First-principles data

RPBE//r2SCAN+rVV10 gives the reaction Zn-O-H* + SiH(NMe2)3 → Zn-O-SiH(NMe2)2* + HNMe2 (next cycle's ligand exchange; following O-H* + ZnMe2 → O-ZnMe* + CH4 and then O-ZnMe* + H2O → O-Zn(OH)* + CH4; the grafted Zn is bonded to one O and one OH of the surface) on (101) surface of α-cristobalite SiO₂ with 4.9 Q³ silanols per nm² (1.63 nm² supercell) (remark: not checked against measurements; includes a rearrangement of the surface; other bonds change too; the reference surface relaxed to a lower form) an adsorption energy before reaction (negative if bound) of 0.17 eV.